Computed values

When monoclinic PdPtB in P2/m (periodic 2/2 multilayer) is calculated with r2SCAN, the ρ_calc is 13.37 g/cm^3, the mean NN distance is 2.115 Å, the unit-cell edge length a is 5.420 Å, the b is 3.207 Å, the c lattice constant is 8.926 Å and the β (conventional cell) is 90.02 °.
When tetragonal Ta₈MnFeP₂ in P4/m (periodic 2/2 multilayer) is calculated with PBEsol, the ρ_calc is 14.50 g/cm^3, the mean NN distance is 2.542 Å, the unit-cell edge length a is 6.086 Å, the c lattice constant is 10.02 Å, the avg. distance from Fe to its 10 NNs is 2.550 Å and the avg. distance from Mn to its 10 NNs is 2.557 Å.
We ran PBEsol on tetragonal BaWNiAs₂ in I4̄m2 and found that its ρ_calc is 8.455 g/cm^3, its mean NN distance is 2.630 Å, its unit-cell edge length a is 3.976 Å, its c lattice constant is 13.16 Å and its avg. distance from W to its 4 NNs is 2.443 Å.
We ran PBEsol on tetragonal AuCuAgS₂ in P4/mmm (periodic 1/1 multilayer) and found that its ρ_calc is 7.938 g/cm^3, its mean NN distance is 2.373 Å, its unit-cell edge length a is 3.465 Å, its c lattice constant is 15.07 Å, its avg. distance from Ag to its 4 NNs is 2.454 Å and its avg. distance from Cu to its 4 NNs is 2.451 Å.
We ran PBEsol on orthorhombic LiLa₂AuO₂TeS in Pmm2 (periodic 1/1 multilayer) and found that its ρ_calc is 7.302 g/cm^3, its mean NN distance is 2.469 Å, its unit-cell edge length a is 4.085 Å, its b is 4.130 Å, its c lattice constant is 9.078 Å and its avg. distance from Te to its 4 NNs is 2.790 Å.
When tetragonal ZnIn₂GeP₄ in I4̄2m is calculated with HSE06, the ρ_calc is 4.467 g/cm^3, the mean NN distance is 2.403 Å, the unit-cell edge length a is 5.683 Å, the c lattice constant is 11.31 Å and the avg. distance from P to its 4 NNs is 2.460 Å.
When TaWAs2 in Pmc21 (1 + 1 superlattice) is calculated with r2SCAN, the ρ_calc is 12.50 g/cm^3, the mean NN distance is 2.551 Å, the unit-cell edge length a is 3.488 Å, the b is 6.346 Å, the c lattice constant is 6.179 Å and the avg. distance from W to its 8 NNs is 2.681 Å.
We ran PBEsol on tetragonal ordered CoAlSi₀.₅Ge₀.₅ in P4/nmm (periodic 2/2 multilayer) and found that its ρ_calc is 5.627 g/cm^3, its mean NN distance is 2.415 Å, its unit-cell edge length a is 3.830 Å, its c lattice constant is 10.96 Å, its avg. distance from Ge to its 10 NNs is 2.602 Å and its avg. distance from Si to its 10 NNs is 2.570 Å.
When CsAuHgTeSe in Pmma (2 + 2 superlattice) is calculated with HSE06, the ρ_calc is 6.797 g/cm^3, the mean NN distance is 2.813 Å, the unit-cell edge length a is 7.211 Å, the b is 14.39 Å, the c lattice constant is 6.941 Å and the avg. distance from Te to its 3 NNs is 2.773 Å.
When rhombohedral ordered Zn₀.₅Cd₀.₅Se₀.₂₅Te₀.₇₅ in R3m (periodic 2/2 multilayer) is calculated with PBEsol, the ρ_calc is 5.751 g/cm^3, the mean NN distance is 2.622 Å, the unit-cell edge length a is 4.365 Å, the c lattice constant is 42.91 Å, the avg. distance from Cd to its 4 NNs is 2.731 Å and the avg. distance from Zn to its 4 NNs is 2.625 Å.
When orthorhombic WFe₃ in Cmcm is calculated with r2SCAN, the ρ_calc is 11.65 g/cm^3, the mean NN distance is 2.499 Å, the unit-cell edge length a is 5.838 Å, the b is 8.286 Å, the c lattice constant is 4.140 Å and the avg. distance from W to its 14 NNs is 2.711 Å.
We ran r2SCAN on TaCoNiAl in R-3m (2 + 2 superlattice) and found that its ρ_calc is 10.32 g/cm^3, its mean NN distance is 2.550 Å, its unit-cell edge length a is 4.191 Å, its c lattice constant is 20.66 Å, its avg. distance from Co to its 8 NNs is 2.572 Å and its avg. distance from Ni to its 8 NNs is 2.571 Å.
We ran r2SCAN on V2Ru3Ir3 in R-3m (1 + 1 superlattice) and found that its ρ_calc is 14.96 g/cm^3, its mean NN distance is 2.679 Å, its unit-cell edge length a is 5.357 Å, its c lattice constant is 13.16 Å, its avg. distance from Ir to its 12 NNs is 2.681 Å and its avg. distance from Ru to its 12 NNs is 2.681 Å.
We ran r2SCAN on tetragonal ScCu₂Ag₂Sn in P4̄m2 (periodic 2/2 multilayer) and found that its ρ_calc is 8.112 g/cm^3, its mean NN distance is 2.678 Å, its unit-cell edge length a is 5.125 Å, its c lattice constant is 7.895 Å, its avg. distance from Cu to its 6 NNs is 2.588 Å and its avg. distance from Ag to its 6 NNs is 2.696 Å.
When tetragonal CePt₄ in I4/mmm is calculated with r2SCAN, the ρ_calc is 16.58 g/cm^3, the mean NN distance is 2.664 Å, the unit-cell edge length a is 6.455 Å, the c lattice constant is 4.426 Å and the avg. distance from Ce to its 8 NNs is 2.936 Å.
When monoclinic Ti₂W₂Co₂CuAg in Pm (periodic 1/1 multilayer) is calculated with PBEsol, the ρ_calc is 11.27 g/cm^3, the mean NN distance is 2.531 Å, the unit-cell edge length a is 5.921 Å, the b is 3.144 Å, the c lattice constant is 5.958 Å and the β (conventional cell) is 90.81 °.